Computed values

At the r2SCAN on r2SCAN+rVV10 geometries level, intact adsorbed Co(CO)3(NO) on bare Cu(111) slab (1.14 nm⁻² coverage) shows a surface work function in the presence of the adsorbate of 5.26 eV. At the r2SCAN on r2SCAN+rVV10 geometries level, the adsorbed product of the step B2H6 → H* + B2H5* (B2H6 dissociates at its B-H bond) on bare Mo(110) slab (0.89 nm⁻² coverage) (remark: the product may have lower forms) shows a surface work function in the presence of the adsorbate of 4.67 eV.